Calculated properties

r2SCAN-L predicts that cubic IrTa3 (space group Pm-3n, cubic) has an electronic density of states near the Fermi level (within about 0.2 eV) of 0.390 states/eV per atom.